First-principles data

clean (100) surface of TiN, bis(ethylcyclopentadienyl)ruthenium adsorbed on a full inhibitor layer of pentanenitrile (bound by BuCN → C5H8N* + ½ H2; 2.8 per nm²), less one molecule per cell,, A = 1.78 nm² per cell by r2SCAN+rVV10 (remark: not checked against measurements; its electronic state is in doubt) -> molecular adsorption energy (negative if bound) -1.41 eV
OH-terminated amorphous HfO₂ (6.7 OH nm⁻²), reaction Hf(NMe2)4 → HfC8H24N4(H)* (in which the surface's O-H bond parts, with what it took from the surface in brackets; Hf(NMe2)4 = tetrakis(dimethylamido)hafnium) at a full inhibitor layer of butyl(dimethylamino)dimethylsilane (bound by SiMe2(nBu)(NMe2) + H* → SiC6H15* + C2H7N; 2.5 per nm²), 10 Pa gas pressure, 1.19 nm² cell by transition-state theory on r2SCAN+rVV10 (remark: not checked against measurements; a product has no bond to the surface, and might desorb; one patch of a glass that a learned potential made; with estimated vibrations) -> log10 of the reverse rate constant in s⁻¹ (250 °C) 10.0